{"compound": "indium monophosphide", "system": "Ru at an interstitial site", "method": "HSE06", "shortest Ru–P bond length, q = +2 [angstrom]": 2.45, "shortest Ru–P bond length, q = +1 [angstrom]": 2.33, "shortest Ru–P bond length, q = 0 [angstrom]": 2.37}